First-principles data

Hf₄O(010) surface (Fdd2, no. 43), 13.9 Å thick layer / r2SCAN meta-GGA / density of states within about 0.2 eV of the Fermi level: 0.758 states/eV per atom
NbV6Mo2 (C2/m) / rev-vdW-DF2 / density of states within about 0.2 eV of the Fermi level: 1.286 states/eV per atom
Mn2Ga5 (P4/mbm), (100) surface, 13.0 Å film / HISS / density of states within about 0.2 eV of the Fermi level: 0.296 states/eV per atom / spin polarisation near the Fermi level: -20.12 % / largest spin moment on one atom: 4.183 μB
Pd₃Au₃Cu₂ (Immm, no. 71) / GGA-PBEsol / density of states within about 0.2 eV of the Fermi level: 0.360 states/eV per atom / shear modulus (Hill average): 55.73 GPa / Young's modulus (Hill average): 152.0 GPa / Poisson's ratio (Hill average): 0.363 / longitudinal speed of sound in a polycrystal: 4.200 km/s / transverse speed of sound in a polycrystal: 1.946 km/s
Nb₅Se₄(101) surface (I4/m, no. 87), 6.4 Å thick layer / HSEsol / density of states within about 0.2 eV of the Fermi level: 0.333 states/eV per atom
LaPdZn₂Si (Imm2, no. 44) / HSE06 hybrid DFT / density of states within about 0.2 eV of the Fermi level: 0.372 states/eV per atom
CaY₂Ag₆(101̄0) surface (P6/mmm, no. 191), 14.0 Å thick layer / r2SCAN meta-GGA / density of states within about 0.2 eV of the Fermi level: 0.689 states/eV per atom
Nb₃Rh₇ (C2/m, no. 12) / HSE12s / density of states within about 0.2 eV of the Fermi level: 0.565 states/eV per atom
LaYRuPd(110) surface (F4̄3m, no. 216), 7.4 Å thick layer / GGA-PBEsol / density of states within about 0.2 eV of the Fermi level: 0.636 states/eV per atom
TiTaMo₂(001) surface (Cmcm, no. 63), 4.5 Å thick layer / WC / density of states within about 0.2 eV of the Fermi level: 1.526 states/eV per atom
ordered ScTa₀.₅Nb₀.₅Ge (P4̄m2, no. 115) / GGA-PBEsol / density of states within about 0.2 eV of the Fermi level: 0.980 states/eV per atom
Co2PtAl3 (P4/mmm) / GGA-PBEsol / density of states within about 0.2 eV of the Fermi level: 0.332 states/eV per atom / shear modulus (Hill average): 102.6 GPa / Young's modulus (Hill average): 262.5 GPa / elastic constant C11: 361.9 GPa / elastic constant C12: 83.57 GPa / elastic constant C13: 158.6 GPa
Sc₂Ag₃(110) surface (I4/mmm, no. 139), 7.4 Å thick layer / r2SCAN meta-GGA / density of states within about 0.2 eV of the Fermi level: 0.918 states/eV per atom
CaSc₄Ga₅ (P4/mmm, no. 123) / v2-sregTM / density of states within about 0.2 eV of the Fermi level: 0.497 states/eV per atom
Y4Rh2Au (R-3m), (10-11) surface, 12.4 Å film / HSE06 hybrid DFT / density of states within about 0.2 eV of the Fermi level: 0.625 states/eV per atom
Ni₄Au₂Si₇(001) surface (C2/m, no. 12), 22.4 Å thick layer / r²SCAN+SOC / density of states within about 0.2 eV of the Fermi level: 0.301 states/eV per atom
Zr₃S(100) surface (I4̄, no. 82), 10.7 Å thick layer / HSE06 hybrid DFT / density of states within about 0.2 eV of the Fermi level: 0.715 states/eV per atom
MoPd3 (I4/mmm), (100) surface, 7.7 Å film / rev-vdW-DF2 / density of states within about 0.2 eV of the Fermi level: 1.067 states/eV per atom
Ni₄Cu₃Al(100) surface (I4/mmm, no. 139), 9.0 Å thick layer / HSE12s / density of states within about 0.2 eV of the Fermi level: 0.347 states/eV per atom
Y₃Au₂Zn(110) surface (P4/mmm, no. 123), 12.6 Å thick layer / r2SCAN meta-GGA / density of states within about 0.2 eV of the Fermi level: 0.708 states/eV per atom
Ge₃C(112̄0) surface (R3̄m, no. 166), 9.1 Å thick layer / r²SCAN+D3(BJ)-ATM / density of states within about 0.2 eV of the Fermi level: 0.313 states/eV per atom
Sc₄GaC₂Bi (P6̄m2, no. 187) / r²SCAN+D3(BJ) / density of states within about 0.2 eV of the Fermi level: 0.277 states/eV per atom
AuInSn (F4̄3m, no. 216) / SCAN+rVV10 / density of states within about 0.2 eV of the Fermi level: 0.291 states/eV per atom / mean Fermi velocity: 11.36 10⁵ m/s
Y₂CuGa (Fm3̄m, no. 225) / mBEEF / density of states within about 0.2 eV of the Fermi level: 0.612 states/eV per atom / mean Fermi velocity: 3.310 10⁵ m/s